Simulation summary

At the r²SCAN+U+rVV10 level, Sr2CuO3Cl [P4/nmm, #129] shows a density of 5.01 g/cm³ and an energy above competing phases of 32 meV/atom.

According to r2SCAN meta-GGA, Ni2Se [P4/nmm] has a density of 8.40 g/cm³, an energy above competing phases of 236 meV/atom, a cohesive energy of 3.95 eV/atom and a states at Fermi level of 0.85 per eV per atom.

According to r²SCAN+rVV10, LiCu5I6 [C2] has a density of 5.47 g/cm³, an energy above competing phases of 31 meV/atom and a cohesive energy of 2.92 eV/atom.

According to r2SCAN meta-GGA, CoNb3S6 [P6322, #182] has a density of 5.04 g/cm³, an energy above competing phases of -14 meV/atom, a cohesive energy of 5.38 eV/atom and a states at Fermi level of 0.37 per eV per atom. Experiment gives it a density of 5.14 g/cm³ (X-ray).

According to r2SCAN meta-GGA, CaYCo4 [F-43m, #216] has a density of 6.52 g/cm³, an energy above competing phases of 141 meV/atom, a cohesive energy of 4.14 eV/atom and a states at Fermi level of 1.23 per eV per atom.

At the r2SCAN meta-GGA level, InTa3O9 [P21/m] shows a density of 8.49 g/cm³, an energy above competing phases of 55 meV/atom and a cohesive energy of 6.81 eV/atom.

At the r2SCAN meta-GGA level, ZnRh2O4 [Fd-3m] shows a density of 7.20 g/cm³, an energy above competing phases of -37 meV/atom and a cohesive energy of 4.53 eV/atom.

At the r2SCAN meta-GGA level, LiBC [P63/mmc, #194] shows a density of 2.17 g/cm³, an energy above competing phases of -87 meV/atom and a cohesive energy of 5.58 eV/atom.

At the r2SCAN meta-GGA level, YPd4 [Imma, #74] shows a density of 10.04 g/cm³, an energy above competing phases of 35 meV/atom, a cohesive energy of 4.77 eV/atom and a states at Fermi level of 0.51 per eV per atom.

According to r²SCAN+rVV10, Ca5Al2Sb6 [Pbam, #55] has a density of 4.35 g/cm³, an energy above competing phases of -20 meV/atom and a cohesive energy of 3.66 eV/atom. In experiments on Ca5Al2Sb6 (Pbam), the density is 4.26 g/cm³ (Ca5Ga2As6 type, single crystal, directly measured density, not X-ray).

At the r2SCAN meta-GGA level, Y5Al2O2 [Imma] shows a density of 4.29 g/cm³, an energy above competing phases of 99 meV/atom, a cohesive energy of 5.28 eV/atom and a states at Fermi level of 0.47 per eV per atom.

According to r²SCAN+U, CaFeSi2O6 [C2/c] has a density of 3.64 g/cm³ and an energy above competing phases of -8 meV/atom. Experimentally, it has a density of 3.65 g/cm³ (hedenbergite).

According to r²SCAN+U, SrMgCrF7 [P21/c, #14] has a density of 4.07 g/cm³ and an energy above competing phases of 14 meV/atom.

According to r2SCAN meta-GGA, Mn7Si3O14 [P21, #4] has a density of 4.25 g/cm³, an energy above competing phases of 54 meV/atom and a cohesive energy of 5.52 eV/atom.

At the r²SCAN+U+rVV10 level, CuGa2(SeO3)4 [P21/c, #14] shows a density of 4.61 g/cm³ and an energy above competing phases of -15 meV/atom.

According to r²SCAN+rVV10, Hg4SeS3 [Pmn21, #31] has a density of 7.68 g/cm³, an energy above competing phases of 42 meV/atom and a cohesive energy of 2.07 eV/atom.

According to r²SCAN+rVV10, Tl2Te2O5 [P21/c, #14] has a density of 7.67 g/cm³, an energy above competing phases of -13 meV/atom and a cohesive energy of 3.74 eV/atom.

At the r2SCAN meta-GGA level, Hf2CdN [P63/mmc, #194] shows a density of 11.97 g/cm³, a cohesive energy of 5.66 eV/atom and a states at Fermi level of 0.333 per eV per atom.

At the r²SCAN+rVV10 level, Cs2PaF6 [P-3m1, #164] shows a density of 5.55 g/cm³, an energy above competing phases of 4 meV/atom and a cohesive energy of 5.24 eV/atom.

According to r2SCAN meta-GGA, Cu3Au-type ZrIr3 has a density of 17.90 g/cm³, an energy above competing phases of -131 meV/atom and a states at Fermi level of 0.63 per eV per atom.

According to r²SCAN+rVV10, AgCd2AlSe4 [I-42m, #121] has a density of 5.33 g/cm³, an energy above competing phases of -1 meV/atom and a cohesive energy of 3.26 eV/atom.

According to r2SCAN meta-GGA, ScGeSi [Cmcm, #63] has a density of 4.55 g/cm³, an energy above competing phases of 52 meV/atom and a states at Fermi level of 0.34 per eV per atom.

According to vdW-DF-cx, Y3S4 [R3m, #160] has a density of 3.98 g/cm³, an energy above competing phases of 153 meV/atom and a states at Fermi level of 0.23 per eV per atom.

At the r²SCAN+rVV10 level, BeCdSn2P4 [I-4, #82] shows a density of 4.49 g/cm³, an energy above competing phases of 24 meV/atom and a cohesive energy of 3.50 eV/atom.